Calculated properties

When CaGeNi (No. 62) is calculated with PBEsol, the formation energy is -0.56 eV per atom.